YMg2Cu9 (P63/mmc, No. 194), r2SCAN-optimized geometry by LAK + Boltzmann transport with a constant mean free path (remark: the same calculation in r2SCAN missed its lab check; so anisotropic that a polycrystal's value can lie far from the mean) => ordinary RH at 295 K (H ∥ a, low-field limit, negative if electron-like) 2.12 ×10⁻¹⁰ m³/C, weak-field ordinary Hall constant at 295 K for a c-axis field (positive if hole-like) -4.16 ×10⁻¹⁰ m³/C, orientation-averaged normal Hall coefficient at 295 K (low field, negative for n-type conduction) 0.030 ×10⁻¹⁰ m³/C